First-principles data

Formula & Case & Method & Remark & log10 of the reverse rate constant in s⁻¹ at 250 °C \\
\hline
clean TiN(100) & reaction C5H9O2* → C5H9O* + O* at a full inhibitor layer of pivalic acid (bound by tBuCOOH → C5H9O2* + ½ H2; 3.9 per nm²), simulation cell cross-section 1.78 nm² & transition-state theory on optB88-vdW//r2SCAN+rVV10 & r2SCAN+rVV10 missed its lab check on layers' densities and losses; the products may lie far above their lowest places; with estimated vibrations & 11.8 \\